Calculated properties

Q: What does rev-vdW-DF2 give for an ordered monolayer of the carboxylic acid C7H6O2 (R-COOH → RCOO* + ½ H2, R = phenyl) on bare Cu(111) (5.21 molecules per nm², 2 per cell) (remark: this kind of calculation missed its lab check)?
A: The film thickness from the topmost atom of the uncoated substrate to the topmost atom of the monolayer, ignoring hydrogen is 6.8 Å.

Task: estimate the rev-vdW-DF2 result for an ordered monolayer of the amine C12H27N (R-NH2 → RNH2*, R = dodecyl) on bare TiN(100) (4.48 molecules per nm², 2 per cell) (remark: this kind of calculation missed its lab check).
Answer: film thickness from the topmost atom of the uncoated substrate to the topmost atom of the monolayer, ignoring hydrogen 14.4 Å

Task: estimate the rev-vdW-DF2 result for an ordered monolayer of the sulfonic acid C8H18O3S (R-SO3H → RSO3* + ½ H2, R = octyl) on clean Mo(110) (coverage 4.77 molecules nm⁻², 1 per surface cell) (remark: this kind of calculation missed its lab check).
Answer: film thickness from the topmost atom of the uncoated substrate to the topmost atom of the monolayer, ignoring hydrogen 11.5 Å

Q: What does rev-vdW-DF2 give for an ordered monolayer of the carboxylic acid C3H6O2 (R-COOH → RCOO* + H*, R = ethyl, H* on a surface anion) on bare (101) surface of anatase TiO₂ (coverage 5.17 molecules nm⁻², 2 per surface cell) (remark: this kind of calculation missed its lab check; protons moved, so the layer isn't quite the equation's product)?
A: The film thickness from the topmost atom of the uncoated substrate to the topmost atom of the monolayer, ignoring hydrogen is 4.8 Å.

Q: What does rev-vdW-DF2 give for an ordered monolayer of the phosphonic acid C10H6F17O3P (R-PO(OH)2 → RPO3* + H2, R = 1H,1H,2H,2H-perfluorodecyl) on clean Ru(0001) (coverage 2.27 molecules nm⁻², 1 per surface cell) (remark: this kind of calculation missed its lab check)?
A: The film thickness from the topmost atom of the uncoated substrate to the topmost atom of the monolayer, ignoring hydrogen is 11.7 Å.

Q: What does rev-vdW-DF2 give for an ordered monolayer of the carboxylic acid C13H26O2 (R-COOH → RCOO* + H*, R = dodecyl, H* on a surface anion) on adsorbate-free Cu₂O(111) (coverage 4.84 molecules nm⁻², 3 per surface cell) (remark: this kind of calculation missed its lab check; a non-stoichiometric surface may be more stable; not every molecule is bonded to the surface; protons moved, so the layer isn't quite the equation's product; includes a rearrangement of the surface)?
A: The film thickness from the topmost atom of the uncoated substrate to the topmost atom of the monolayer, ignoring hydrogen is 14.8 Å.

Q: What does rev-vdW-DF2 give for an ordered monolayer of the alkene C14H12 (Si-H* + R-CH=CH2 → Si-CH2CH2R*, R = biphenyl-4-yl) on Si(111):H (1 H per topmost Si) (coverage 5.21 molecules nm⁻², 2 per surface cell) (remark: this kind of calculation missed its lab check)?
A: The film thickness from the topmost atom of the uncoated substrate to the topmost atom of the monolayer, ignoring hydrogen is 11.3 Å.

Q: What does rev-vdW-DF2 give for an ordered monolayer of the carboxylic acid C3H6O2 (R-COOH → RCOO* + ½ H2, R = ethyl) on bare W(110) (3.54 molecules per nm², 1 per cell) (remark: this kind of calculation missed its lab check; a carboxylate has bent over, and binds through its carbon too)?
A: The film thickness from the topmost atom of the uncoated substrate to the topmost atom of the monolayer, ignoring hydrogen is 3.4 Å.

Task: estimate the rev-vdW-DF2 result for an ordered monolayer of the thiol C18H38S (R-SH → RS* + H*, R = octadecyl, H* on a surface anion) on pristine (001) facet of monoclinic-phase HfO₂ (coverage 2.53 molecules nm⁻², 2 per surface cell) (remark: this kind of calculation missed its lab check; includes a rearrangement of the surface).
Answer: film thickness from the topmost atom of the uncoated substrate to the topmost atom of the monolayer, ignoring hydrogen 11.4 Å

Task: estimate the rev-vdW-DF2 result for an ordered monolayer of the alcohol C8H18O (R-OH → RO* + H*, R = octyl, H* on a surface anion) on bare α-Al2O3(0001) (3.41 molecules per nm², 2 per cell) (remark: this kind of calculation missed its lab check; protons moved, so the layer isn't quite the equation's product; a surface atom has sunk, which raises the work function, and another form may be as low).
Answer: film thickness from the topmost atom of the uncoated substrate to the topmost atom of the monolayer, ignoring hydrogen 8.1 Å

Task: estimate the rev-vdW-DF2 result for an ordered monolayer of the thiol C12H26S (R-SH → RS* + ½ H2, R = dodecyl) on clean Pt(111) (coverage 5 molecules nm⁻², 1 per surface cell) (remark: this kind of calculation missed its lab check).
Answer: film thickness from the topmost atom of the uncoated substrate to the topmost atom of the monolayer, ignoring hydrogen 15.1 Å

Q: What does rev-vdW-DF2 give for an ordered monolayer of the carboxylic acid C3H6O2 (R-COOH → RCOO* + ½ H2, R = ethyl) on clean Co(0001) (coverage 4.76 molecules nm⁻², 1 per surface cell) (remark: this kind of calculation missed its lab check)?
A: The film thickness from the topmost atom of the uncoated substrate to the topmost atom of the monolayer, ignoring hydrogen is 4.5 Å.

Task: estimate the rev-vdW-DF2 result for an ordered monolayer of the phosphonic acid C8H19O3P (R-PO(OH)2 → RPO3H* + H*, R = octyl, H* on a surface anion) on bare wurtzite ZnO(10-10) (coverage 2.39 molecules nm⁻², 2 per surface cell) (remark: this kind of calculation missed its lab check; protons moved, so the layer isn't quite the equation's product).
Answer: film thickness from the topmost atom of the uncoated substrate to the topmost atom of the monolayer, ignoring hydrogen 8.0 Å

Q: What does rev-vdW-DF2 give for an ordered monolayer of the silanetriol C8H20O3Si (O-H* + R-Si(OH)3 → O-Si(OH)2R* + H2O, R = octyl) on β-Si3N4(0001) with 6.0 OH and 6.0 NH per nm² (2 molecules per nm², 1 per cell) (remark: this kind of calculation missed its lab check; the silanes aren't cross-linked)?
A: The film thickness from the topmost atom of the uncoated substrate to the topmost atom of the monolayer, ignoring hydrogen is 5.4 Å.

Q: What does rev-vdW-DF2 give for an ordered monolayer of the silanetriol C12H28O3Si (O-H* + R-Si(OH)3 → O-Si(OH)2R* + H2O, R = dodecyl) on 4H-SiC(0001), with one OH on each top Si atom (coverage 4.07 molecules nm⁻², 1 per surface cell) (remark: this kind of calculation missed its lab check; on the hexagonally stacked one of this polytype's two terraces; the silanes aren't cross-linked)?
A: The film thickness from the topmost atom of the uncoated substrate to the topmost atom of the monolayer, ignoring hydrogen is 13.2 Å.

Task: estimate the rev-vdW-DF2 result for an ordered monolayer of the thiol C4H10S (R-SH → RS* + H*, R = butyl, H* on a surface anion) on bare rutile SnO2(110) (coverage 3.11 molecules nm⁻², 2 per surface cell) (remark: this kind of calculation missed its lab check; sensitive to the slab's thickness).
Answer: film thickness from the topmost atom of the uncoated substrate to the topmost atom of the monolayer, ignoring hydrogen 4.2 Å

Task: estimate the rev-vdW-DF2 result for an ordered monolayer of the thiol C12H26S (R-SH → RS* + ½ H2, R = dodecyl) on bare Rh(111) (5.36 molecules per nm², 1 per cell) (remark: this kind of calculation missed its lab check).
Answer: film thickness from the topmost atom of the uncoated substrate to the topmost atom of the monolayer, ignoring hydrogen 17.3 Å

Task: estimate the rev-vdW-DF2 result for an ordered monolayer of the silanetriol C11H24O3Si (O-H* + R-Si(OH)3 → O-Si(OH)2R* + H2O, R = undec-10-enyl) on low-cristobalite SiO₂(101) with single (non-geminal) silanols at an areal density of 4.9 nm⁻² (coverage 2.45 molecules nm⁻², 1 per surface cell) (remark: this kind of calculation missed its lab check; the silanes aren't cross-linked).
Answer: film thickness from the topmost atom of the uncoated substrate to the topmost atom of the monolayer, ignoring hydrogen 8.3 Å

Q: What does rev-vdW-DF2 give for an ordered monolayer of the thiol C8H18S (R-SH → RS* + ½ H2, R = octyl) on bare Ag(111) (4.63 molecules per nm², 1 per cell) (remark: this kind of calculation missed its lab check; without the metal adatoms that real thiolates bind)?
A: The film thickness from the topmost atom of the uncoated substrate to the topmost atom of the monolayer, ignoring hydrogen is 10.5 Å.

Task: estimate the rev-vdW-DF2 result for an ordered monolayer of the thiol C4H10S (R-SH → RS* + ½ H2, R = butyl) on clean Au(111) (coverage 5.49 molecules nm⁻², 2 per surface cell) (remark: this kind of calculation missed its lab check; without the metal adatoms that real thiolates bind; without the herringbone reconstruction).
Answer: film thickness from the topmost atom of the uncoated substrate to the topmost atom of the monolayer, ignoring hydrogen 6.8 Å